Simulation summary

[r2SCAN+rVV10 shifted to the HSE06 gap] KMnBi (P4/nmm): calculated offset of the absorption onset above the band gap = 0.06 eV, direct optical absorption onset E_onset at 10 μm⁻¹ = 1.96 eV, coefficient of direct absorption for 589 nm light = 13 per μm, maximum theoretical PV efficiency for a 0.5-micrometer-thick absorber (direct absorption only) = 30.7 %
[r2SCAN+rVV10 shifted to the HSE06 gap] PbNpBr6 (C2/m): calculated offset of the absorption onset above the band gap = 0.26 eV, direct optical absorption onset E_onset at 10 μm⁻¹ = 3.37 eV, coefficient of direct absorption for 589 nm light = 0.00 per μm, maximum theoretical PV efficiency for a 0.5-micrometer-thick absorber (direct absorption only) = 8.8 %